First-principles data

crystal; space group; system; method; remark; computed band gap [eV]; experiment
TiSiP; P4/nmm; [110] axis strained by +1.5%, remaining dimensions unchanged; r2SCAN; -; 0.0; -
Mg2PbZnS4; P3m1; at the lattice parameters of Mg2HgZnS4; PBEsol+D3(BJ); -; 1.4; -
YPd2Sn2; I4/mmm; -; HSE12; -; 0.0; -
ZrV2N; Cmmm; at 15 gigapascals; revTPSS; -; 0.0; -
La2AgN2O; C2/m; -; HSE06; -; 0.8; -
RuAgF6; P-31c; at 5 gigapascals; r2SCAN; -; 0.7; -
Ga6N2P3As; P3m1; [1-100]–[0001] shear strain: +1.5%; MN15; -; 1.3; -
La2Fe2CoPtB4; C222; uniaxially strained by +1.5% along [001]; HSE06; -; 0.0; -
RbBr3; R-3m; at the lattice parameters of KBr3; HSE06; -; 3.3; -
15R-SiC; -; uniaxially strained by +1.6% along [1-100]; LDA; -; 1.8; unstrained SiC (15R, R3m): band gap 3.05 eV (indirect, exciton gap)
TiRhPtCu; Pmmm; at 3 gigapascals; r2SCAN+D3(BJ)-ATM; -; 0.0; -
BiZnPTe; R-3m; (0001) biaxial strain, ε∥ = +1%, ε⊥ = 0; r2SCAN+D3(BJ); -; 0.8; -
Be5Fe; F-43m; spins alternating (001) planes; mTASK; -; 0.0; -
Ta3Mn2Ni; Cmmm; -; r2SCAN; -; 0.0; -
Ba3AlO4F; I4/mcm; on the lattice of Sr3AlO4F; HSE06; -; 5.8; -
In5AlP5Sb; Pmm2; uniaxially strained by -2% along [100]; LDA; doubtful: the gap is so narrow that the bands may be crossed or inverted; 0.1; -